DFT results

compound  space group  theory  G_Hill [GPa]  polycrystalline Young's modulus (Hill) [GPa]  Poisson's ratio (Hill)  longitudinal sound velocity vl (polycrystalline) [km/s]  aggregate shear-wave velocity VS [km/s]  θD^el [K]
monoclinic Al2MgS2Se2  C2, No. 5  MACE-MPA-0+D3(BJ) (machine-learned potential)  21.80  56.93  0.306  4.984  2.636  309.8